First-principles data

Task: estimate the ωB97M-V//ωB97X-D3(BJ) result for gaseous Y(iPr-fmd) (name: (N,N'-diisopropylformamidinato)yttrium).
Answer: E(cation, optimized) − E(cation, neutral geometry) -0.12 eV